According to HSE06, V_O defect in the interface region of a-ZrO₂ on a-Al₂O₃ (d = 0.3 Å from interface 2 into a-Al₂O₃, first shell 1 Al / 2 Zr) (remark: one site in one model; a metastable level; this method missed its lab check) has a vertical level above valence band of amorphous ZrO2 (charge +1 to 0) of 4.74 eV, a relaxation energy after the vertical transition (charge +1 to 0) of 1.26 eV, a vertical level above valence band of amorphous ZrO2 (charge 0 to +1) of 2.14 eV, a relaxation energy after the vertical transition (charge 0 to +1) of 1.34 eV and a mass-weighted displacement ΔQ between the charge states (+1/0) of 3.9 amu^½ Å.